Computed values

binary-encounter-Bethe (BEB) theory on Hartree-Fock orbitals with an ωB97M-V threshold predicts that gaseous TeF6 (name: tellurium hexafluoride) (remark: not checked against measurements; its ionization threshold is unsure) has a total electron impact ionisation cross-section at 20 eV of 0.371 Å², a total electron impact ionisation cross-section at 30 eV of 2.78 Å², a total electron impact ionisation cross-section at 50 eV of 5.91 Å², a total electron impact ionisation cross-section at 70 eV of 7.43 Å², a total electron impact ionisation cross-section at 100 eV of 8.28 Å² and a total electron impact ionisation cross-section at 200 eV of 7.93 Å².